Computed values

alpha-tungsten disilicide (1 1 0), 20.4 Å film by PBEsol => surface energy 2.6 J/m^2
InGaO3 (Cm), F substituting for O (next to 2 Ga), 1 in 18 by r2SCAN => substitutional energy 0.2 eV